First-principles data

When CH$_3$C(O)O* dissociation to CH$_2$C(O)O* + H* at the (100) surface of iridium is calculated with harmonic transition-state theory on r2SCAN+rVV10//rev-vdW-DF2 (remark: the same calculation in rev-vdW-DF2 missed its lab check on barriers), the log10 of the forward rate constant in s⁻¹ at 200 °C is 4.6, the log10 of the forward rate constant in s⁻¹ at 300 °C is 5.8, the log10 of the forward rate constant in s⁻¹ at 400 °C is 6.6 and the log₁₀(k_−1/s⁻¹), reverse step, per site with θ = 1 for each reacting adsorbate, T = 300 °C is 3.6. When the ligand transfer Cl* + Hdmae → dmae* + HCl (dmae = 2-dimethylaminoethoxide), which hands dmae to a top Cu atom (originally bonded to 3 Cl) on CuCl (110) (1.60 nm² surface cell) is calculated with RPBE//r2SCAN+rVV10 (remark: r2SCAN+rVV10 missed its lab check on barriers; a bond has opened before the start, over an unknown barrier; a lower path may exist; other bonds change too; the saddle may be that of another motion; the whole slab distorted, so it may not be the real surface), the ΔE‡ relative to the adsorbed state is 1.83 eV.